Y6ZnTe3S2 (space group C2/m); r2SCAN+rVV10; elastic constant C$_{11}$: 125 GPa; elastic constant C$_{12}$: 35.6 GPa; elastic constant C$_{13}$: 51.5 GPa; elastic constant C$_{22}$: 124 GPa; elastic constant C$_{23}$: 50.8 GPa; elastic constant C$_{33}$: 116 GPa
rhombohedral RhMgBa$_{2}$ (space group #160); r2SCAN+rVV10; real permittivity ε′ at 633 nm: -0.82; imaginary dielectric function ε$_{2}$(633 nm): 12